Computed values

compound  space group  case  method  Seebeck coefficient with 10²⁰ electrons per cm³ at 600 K from the bands alone [μV/K]  conductivity mass with 10²⁰ electrons per cm³ at 600 K [mₑ]  complexity factor with 10²⁰ electrons per cm³ at 600 K  Seebeck coefficient with 10²⁰ holes per cm³ at 600 K from the bands alone [μV/K]  conductivity mass with 10²⁰ holes per cm³ at 600 K [mₑ]  complexity factor with 10²⁰ holes per cm³ at 600 K
hR24-B₃W  -  temperature: 600, bands: hse06, doping: 20  Boltzmann transport at a constant relaxation time (r2SCAN's bands fitted to HSE06's, with spin-orbit coupling)  -18  0.20  16.2  -9  0.19  9.5
B₄ScW  Cmmm  temperature: 600, bands: hse06, doping: 20  Boltzmann transport at a constant relaxation time (r2SCAN's bands fitted to HSE06's, with spin-orbit coupling)  -67  0.20  7.8  -26  0.50  4.1